Simulation summary

When an O atom (neighbours Zn at 2.01 Å (which has 4 O), Zn at 2.05 Å (4 O), Zn at 2.05 Å (4 O), In at 2.19 Å (6 O)) in amorphous InGaZnO4 (cooled at 270 K/ps) (defect-free, quenched sample 5, 1 eV broadening, energy scale calibrated to ZnO's measured peak) is calculated with r²SCAN with a full core hole (remark: such values missed their lab check; a learned potential made the glass), the oxygen K-edge XAS onset (0.25 Mb cross-section threshold) is 531.46 eV, the normalized first moment of the O K-edge XAS spectrum over 528–548 eV is 538.39 eV, the O K-edge XAS peak position (1st of 4 peaks) is 534.3 eV, the position of the 2nd of 4 oxygen K-edge absorption peaks is 536.2 eV, the O K-edge absorption peak energy (3rd of 4 peaks) is 541.7 eV and the X-ray absorption peak energy Ep (O K edge, 4th of 4 peaks) is 544.7 eV.